Crystal	Space group	System	Theory	Remark	Result
fourth transition state in the aqueous cleavage of the Si-O bond of Si(CH2Cl)(OH)2-OSiH3 (a cluster model of a low-k film or a silane's monolayer) by HF with H3O⁺	-	3 further explicit waters, etchant at 1 mol/L, its parts already together, associative path; at this point: Si-O breaks	ωB97M-V/SMD//B3LYP-D4	the vibrations don't confirm a saddle	Wiberg bond order between the central Si and the leaving O 0.11; partial charge on the central Si from IAO population analysis 1.89 e; q_IAO(leaving O) -0.89 e
the gas-phase dissociative ionization e⁻ + RhCp2 → RhCp⁺ + Cp + 2 e⁻	-	-	r2SCAN-D4//ωB97X-D3(BJ)	not checked against measurements	thermodynamic threshold energy at 0 K 10.33 eV
Si-terminated hexagonal MoSi2(10-11) with adsorbed MoOCl4	-	-	rev-vdW-DF2	this method missed its lab check on binding energies	free energy of adsorption with harmonic vibrational contributions at 200 °C and 10 Pa -1.81 eV; free energy of adsorption with harmonic vibrational contributions at 300 °C and 10 Pa -1.52 eV; free energy of adsorption with harmonic vibrational contributions at 400 °C and 10 Pa -1.24 eV
one C atom filling a monovacancy 2.2 Å beneath the Rh(111) surface	-	C moves off-site on relaxation	r2SCAN+rVV10 on rescaled rev-vdW-DF2 geometries	the same calculation in rev-vdW-DF2 missed its lab check on pure metals; the slab may have a lower magnetic state	substitutional defect formation energy (μ_C from gaseous CH4 minus 2 H2, μ_Rh from bulk solid Rh) 3.12 eV; energy change on moving the impurity to this site from an equivalent site 4.3 Å below the surface -0.75 eV
LaSi2	I41/amd	0.2 at.% La-rich	RPBE + transition-state theory with r2SCAN vibrations	the same calculation in r2SCAN missed its lab check on diffusion in compounds; leaves out a mechanism that could be faster; a lower path may exist	E_a of Si net-transport diffusivity (not tracer) at 300 °C, ∥ c 0.47 eV; log10 of the mass-transport (non-tracer) diffusion coefficient of Si along the c axis in cm²/s at 100 °C -10.2; log10 of the mass-transport (non-tracer) diffusion coefficient of Si along the c axis in cm²/s at 300 °C -8.0; log10 of the mass-transport (non-tracer) diffusion coefficient of Si along the c axis in cm²/s at 400 °C -7.4
[Cu(C2H3N3)(H2O)2]⁺(aq)	-	distorted T-shaped, singlet, ligand bound by 1 ring N, protonated at ring N; ligand, in any protonation state: 1,2,4-triazole	ωB97M-V/SMD//B3LYP-D4 with no outer waters	-	Cu partial atomic charge (IAO) 0.73 e; intrinsic atomic orbital charge on the 1,2,4-triazole ligand 0.14 e; IAO charge per coordinated H2O (avg.) 0.07 e; q_IAO(most positive H) 0.441 e
gas-phase dissociative attachment (e + MoF5(NH2) → NH2 + MoF5⁻)	-	-	B2GP-PLYP-D3(BJ)//ωB97X-D3(BJ)	not checked against measurements	thermodynamic threshold energy at 0 K -0.92 eV
wurtzite Al0.500Sc0.250Ga0.250N, 180° domain wall, (10-10) wall plane	-	IDB* zigzag wall, one random alloy configuration, 216-site supercell	HSE06 on r2SCAN+rVV10 geometries	not checked against measurements	domain wall formation energy (DWE) 200 mJ/m²; mean areal energy barrier for flat-wall motion over one step 386 mJ/m²
interstitial O in amorphous InGaZnO4 of low density (4.75 g/cm³)	-	at a site where it rests at charge 0 as a peroxide ion, with O bonded to Ga at 1.89 Å, In at 2.15 Å, and O bonded to Zn at 2.05 Å, In at 2.22 Å	r2SCAN	a learned potential made the glass; not checked against measurements, and a related check on crystals missed; a single hole may be bound too weakly; one site in one model; includes a lasting rearrangement of the glass; a lower form of another sort isn't counted	(0/-) thermodynamic transition level below the conduction band edge 0.93 eV; (-/2-) thermodynamic transition level below the conduction band edge 1.39 eV; (0/-) thermodynamic transition level above the valence band edge 0.57 eV; (-/2-) thermodynamic transition level above the valence band edge 0.11 eV
amorphous 1:1:4 indium-gallium-zinc oxide	-	O atom (neighbours Ga at 1.81 Å (which has 4 O), Zn at 1.92 Å (4 O), Zn at 1.95 Å (4 O)), defect-free, melt-quenched sample 4, broadened by 1 eV, energy scale aligned to the experimental peak of ZnO	r2SCAN with half a core hole	such values missed their lab check; a learned potential made the glass	O K-edge XANES onset energy at σ = 0.25 Mb 532.33 eV; spectral centroid E_c of the oxygen K-edge absorption in the range 528 to 548 eV 538.90 eV; position of the 1st of 2 absorption peaks at the O K edge 537.0 eV; energy of the 2nd of 2 peaks in the O K-edge XANES 546.4 eV
SiMe2(NMe2)2 adsorbed on bare β-Ga2O3(010)	-	not dissociated, surface concentration 0.73E14 cm-2	r2SCAN+rVV10	not checked against measurements; the surface is metastable, as it has a lower form; at best metastable, as a reacted form is lower in r2SCAN+rVV10	E_ad (negative values indicate attraction to the surface) -2.73 eV
gas-phase reaction AlH(CH3)F → Al(CH2)F + H2	-	-	optB88-vdW//PBE0-D3(BJ)	not checked against measurements	reaction enthalpy at 298 K 281.1 kJ/mol
the gas-phase reaction Ti(OEt)4 + HF → TiF(OEt)3 + EtOH	-	-	r2SCAN-D4//PBE0-D3(BJ)	not checked against measurements	reaction enthalpy at 298 K -49.0 kJ/mol
surface reaction CH2CO* → CH2C* + O* on the Si-terminated IrSi(011) surface (axes b < a < c)	-	-	optB88-vdW//rev-vdW-DF2	not checked against measurements	ΔE of reaction with adsorbates at infinite separation 0.72 eV
an isolated pair of neutral Ne and P atoms	-	lowest electronic state found, relative to the separate atoms	scalar-relativistic CCSD(T)	not checked against measurements	interatomic potential energy U(r) at r = 0.1 Å 11160.0 eV; interatomic potential energy U(r) at r = 0.125 Å 7838.6 eV; interatomic potential energy U(r) at r = 0.15 Å 5793.7 eV; interatomic potential energy U(r) at r = 0.2 Å 3448.5 eV; interatomic potential energy U(r) at r = 0.25 Å 2180.4 eV; interatomic potential energy U(r) at r = 0.3 Å 1442.8 eV
gaseous WO(OiPr)2	-	name: diisopropoxooxotungsten	ωB97M-V//ωB97X-D3(BJ)	not checked against measurements	adiabatic ionization energy (AIE) 7.04 eV
clean (100)-oriented TiN surface	-	MoCl5 adsorbed on a full inhibitor layer of trichloro(propyl)silane (bound by Si(nPr)Cl3 → SiC3H7Cl2* + Cl*; 1.7 per nm²), 1.78 nm² surface unit cell, gas-phase pressure of 10 Pa	transition-state theory on rev-vdW-DF2//r2SCAN+rVV10	not checked against measurements; with estimated vibrations	log10 of the equilibrium fractional coverage by the intact molecule at 400 °C, ignoring reactions 0.0
pair of neutral Ca and Co atoms in vacuum	-	spin treatment: unrestricted, state: lowest found	scalar-relativistic r2SCAN	-	⟨S²⟩ at 1.8 Å 0.91; ⟨S²⟩ at 2 Å 1.00
the gas-phase dissociative ionization e⁻ + MeCH=NH → CH2CHNH⁺ (rearranged) + H + 2 e⁻	-	parent molecule: ethanimine	PBE0-D3(BJ)//ωB97X-D3(BJ)	-	thermodynamic threshold energy at 0 K 11.92 eV
monoclinic ZrO2	P21/c	O_{i}-Cl_{O}, lowest formation energy configuration for each q	r2SCAN	the supercell may bias an open shell's anisotropy; not checked against measurements	P_min (q = -2, E_F at VBM), lowest principal value of the elastic dipole tensor P_ij (P > 0 for expansion) 8.4 eV; second-largest principal value of the elastic dipole tensor P_ij at q = -2 with the Fermi level at the valence band edge (positive sign for expansion) 13.6 eV; largest principal value of the elastic dipole tensor in charge state -2 with the Fermi level at the VBM (positive for lattice expansion) 20.7 eV
clean ruthenium (0001) surface	-	reaction Hf(NMe2)4 → Hf(NMe2)3* + NMe2* (Hf(NMe2)4 = tetrakis(dimethylamido)hafnium) at a full inhibitor layer of 1-hexyne (bound by BuCCH → C6H9* + ½ H2; 6.3 per nm²), less one molecule per cell,, 1.57 nm² supercell	rev-vdW-DF2//r2SCAN+rVV10	not checked against measurements; from a constrained structure, not a true saddle	E_TS − E(separated reactants) 5.73 eV; E_a from the adsorbed state 6.24 eV; transition-state energy difference between the inhibited and uninhibited surfaces (inhibited − uninhibited, each at its best site) 8.29 eV
rhombohedral Sb2Te3	-	point defect As_{Sb}, atoms exchanged with reservoirs of the pure elements	rev-vdW-DF2 with HSE06 band edges	an unsure finite-size correction; not checked against measurements	midgap formation energy 0.33 eV; thermodynamically stable charge state at E_F = E_VBM + E_g/2 0.00 e
clean tungsten (110) surface	-	reaction [S]* + HfCp(NMe2)3 → NMe2* + [S]Hf(C5H5)(NMe2)2* (HfCp(NMe2)3 = (cyclopentadienyl)tris(dimethylamido)hafnium) at a full inhibitor layer of butanethiol (bound by BuSH → C4H9* + S* + ½ H2; 2.7 per nm²), 1.48 nm² surface unit cell, gas-phase pressure of 10 Pa	transition-state theory on optB88-vdW//r2SCAN+rVV10	not checked against measurements; from a constrained structure, not a true saddle; with estimated vibrations	log10[k(250 °C)/s⁻¹] for the adsorbed precursor state reacting -9.1
a-SiO2 with OH coverage of 4.1 nm⁻²	-	surface O atom (bonded to Si, and to Si of the adsorbate; 0.4 Å below the adsorbate-free surface's top heavy atom) beside the adsorbed product of the step O-H* + SiMe3Cl → O-SiMe3* + HCl, surface concentration Γ = 0.69 nm⁻²	r2SCAN on r2SCAN+rVV10 geometries	one small patch, and a learned potential made the glass; the surface is metastable, as it has a lower form; the product may have lower forms	Bader atomic charge q(O) in the electronic ground state -1.63 e; final-state Bader charge of O, including the core-hole charge -0.90 e
cubic rocksalt (B1) Al0.83Sc0.17N with 16.7% indium substitution on the cation sublattice	-	zero pressure, one Al32Sc8In8N48 SQS	r2SCAN+rVV10	-	volume/cation 19.12 Å^3
the second intermediate in the aqueous cleavage of the Si-Ge bond of SiH2F-GeH3 (a cluster model of SiGe) by OH⁻	-	3 further explicit waters, etchant at 1 mol/L, associative path; at this point: with the bond broken and a new group on the center	B3LYP-D4/C-PCM	-	Si–Ge_LG distance (LG: leaving group) 4.399 angstrom; d(Si–O) of the new bond 1.619 angstrom; angle between the newly formed bond and the leaving-group bond 91 °
substitution equilibrium [SnF(H2O)5]³⁺ + F⁻ ⇄ [SnF2(H2O)4]²⁺ + H2O in aqueous medium	-	-	r2SCAN-D4/SMD//B3LYP-D4 with 12 explicit outer waters	the same calculation in ωB97M-V/SMD missed its lab check; the method's mean absolute error on like measurements is 1.9 log units	log K for binding at 25 °C 8.2
wurtzite AlN	P63mc	Hg on Al's site, net spin 2 μB at charge +1 and 1 μB at charge 0	DD-r2SCAN	such values missed their lab check	classical (Franck-Condon) emission energy for radiative electron capture at charge +1 4.93 eV; vertical electron photoionization energy of the defect in charge state 0 6.14 eV; vertical emission energy for radiative hole capture at charge state 0 0.50 eV; vertical photoionization energy for hole emission from charge state +1 1.72 eV
gas-phase reaction AlH2(Me-amd) → AlH + HMe-amd	-	HMe-amd: N,N'-dimethylacetamidine, Me-amd: N,N'-dimethylacetamidinate	rev-vdW-DF2//PBE0-D3(BJ)	not checked against measurements	reaction enthalpy at 298 K 296.6 kJ/mol
clean copper (111) surface	-	reaction C2H5S* + H2O → EtSH + OH* at a full inhibitor layer of ethanethiol (bound by EtSH → C2H5S* + ½ H2; 6.1 per nm²), 1.48 nm² surface unit cell, gas-phase pressure of 10 Pa	transition-state theory on rev-vdW-DF2//r2SCAN+rVV10	r2SCAN+rVV10 missed its lab check on layers' densities and losses	−k_B d ln k_des/d(1/T) of the gaseous product at 250 °C 0.72 eV; log10 k_des (k_des in s⁻¹) for the gaseous product at 250 °C 10.5
4H-SiC (000-1) surface with all dangling bonds capped by H	-	reaction AlCH3(g) + H* → AlH(CH3)* (insertion in a surface bond) at a surface C atom, 0.98 nm² surface cell	transition-state theory on ωB97M-V//r2SCAN+rVV10	not checked against measurements	log10 r (r in s⁻¹ per free site), from the gas phase at 1 Torr and 1100 °C -3.4; log10 r (r in s⁻¹ per free site), from the gas phase at 1 Torr and 1350 °C -2.3; log10 r (r in s⁻¹ per free site), from the gas phase at 1 Torr and 1600 °C -1.4
fluorinated α-Al2O3 (0001) slab, 15.3 bridging F per nm², 1.5 O per nm² replaced by 2 F each	-	1.37 nm² surface cell	r2SCAN+rVV10	a rebuilt layer, which a real surface needn't reach; from a provisional projection	mean fluorine–aluminum ICOHP for added fluorine that is 3-fold coordinated by aluminum and sits over 0.6 Å below at least one of those atoms -3.72 eV; F–Al bond order ⟨ICOBI⟩ for added F with 3-fold Al coordination and at least one bonded Al more than 0.6 Å above it 0.26